| formula | method | remark | hole barrier [eV] |
|---|---|---|---|
| largely disordered CrHf on amorphous Al2O3 with 4.5 O/nm² between them | r²SCAN with HSE06 band edges | a learned potential made the glass; doubtful | 4.802 |
| Mn3Ni deposited on amorphous ZrO2 | r²SCAN with HSE06 band edges | a learned potential made the glass; doubtful | 3.628 |